Calculations on the (110) face of indium monotelluride (space group C2/m) (12.4 Å thick film) with DFT (PBE) yield an IP of 5.14 eV. Calculations on In$_3$GaTeSe$_3$ (space group P3m1) with DFT-LDA yield a calculated energy gap between occupied and unoccupied states of 0.141 eV. With AM05, we obtain for the (11$\bar{2}$0) face of SrMgSeTe (space group R3m) (6.5 Å thick film) an electron affinity (EA) of 2.00 eV. Calculations on the (11$\bar{2}$0) face of cesium oxide (space group R$\bar{3}$m) (10.7 Å thick film) with r2SCAN meta-GGA (remark: doubtful: it includes the strain energy of another functional's geometry) yield a surface energy σ of 0.21 J/m². With r2SCAN meta-GGA, we obtain for a neutral C self-interstitial (C$_{i}$) in orthorhombic ditungsten carbide (24-atom host supercell, W-rich regime) (remark: doubtful: it includes the strain energy of another functional's geometry) a defect formation enthalpy ΔH$_f$ of 1.90 eV. With DFT (PBE), we obtain for a P-on-Si substitution (P$_{Si}$) (site 4 of 6) in GeSi$_3$ (space group Cm) (dopant: P, 16.7%) a lattice constant a of 14.24 angstrom, a b lattice parameter of 3.918 angstrom, a lattice parameter c of 6.807 angstrom, a mean dopant-site bond length (CN = 4) of 2.398 angstrom and a volume change per atom of -1.086 %. Calculations on ThP$_2$ (space group Pnma) with PET-OMat-S (machine-learned potential) yield a volume of 21.7 Å³ per atom. Calculations on the (10$\bar{1}$0) face of R8 germanium (space group R$\bar{3}$) (3.6 Å film with H-terminated surfaces) with r2SCAN meta-GGA yield an IP of 5.50 eV.